DFT results

CdAlGaS4 (space group I-4), -2% biaxial strain in the (110) plane; PBEsol (remark: doubtful); shortest distance from Ga to its first shell of neighbours 2.290 Å; longest distance from Ga to its first shell of neighbours 2.303 Å
Au2InGaO4 (space group C2/m); r2SCAN; shortest distance from Ga to its first shell of neighbours 1.986 Å; longest distance from Ga to its first shell of neighbours 2.039 Å